Computed values

Sm$_{2}$Ti$_{2}$O$_{5}$S$_{2}$ (space group I4/mmm, tetragonal), Mg at the Sm position, at the defect's most favorable μ limit; r2SCAN with HSE06 band edges (remark: further charges may be stable); formation energy E$_{f}$ of the defect with charge 0 for a Fermi level at the top of the valence band: 2.06 eV; formation energy E$_{f}$ of the defect with charge -1 for a Fermi level at the top of the valence band: 2.34 eV
(010) PbZrO$_{3}$ surface (space group Cm, monoclinic), terminated by O over O and 2 Zr, from the bulk band edges; r2SCAN meta-GGA; electron affinity: 2.56 eV
kiddcreekite (Cu$_{6}$SnWS$_{8}$), small electron polaron; r2SCAN meta-GGA (remark: no self-trapped carrier was found); energy gain upon self-trapping: 0.00 eV
(101) ThCr2Si2-type LaPd$_{2}$As$_{2}$ surface, terminated by Pd over As; r2SCAN meta-GGA; WF: 4.79 eV
BaBi$_{2}$O$_{6}$ (space group P$\bar{3}$1m, trigonal), O vacancy; r2SCAN with HSE06 band edges; (2+/+) level relative to the valence band maximum: 1.75 eV; (2+/+) level's depth below the conduction band minimum: 1.06 eV; (+/0) level relative to the valence band maximum: 2.11 eV; donor ionization energy (+/0): 0.71 eV; acceptor ionization energy (0/-): 2.76 eV; (0/-) level's depth below the conduction band minimum: 0.06 eV
AgNb3O8 (space group Ibam), (011) surface, ending in O over O and 2 O; r2SCAN meta-GGA; specific surface energy: 0.90 J/m²
PdGeS$_{3}$ (space group C2/m, monoclinic), neutral S vacancy, under S-rich conditions, 4i site with fractional coordinates 0.32, 0, 0.35; r2SCAN+rVV10; ΔE$_{f}$ without atomic relaxation: 2.71 eV; Δμ$_{tot}$: 0.0 Bohr magnetons
Cd$_{x}$Zn$_{1-x}$Se (x = 0.114) (space group P6$_{3}$mc, hexagonal), randomly substituted solid solution; HSE06 hybrid DFT; calculated E$_{g}$ (with SOC): 2.25 eV; calculated band gap bowing parameter: 0.44 eV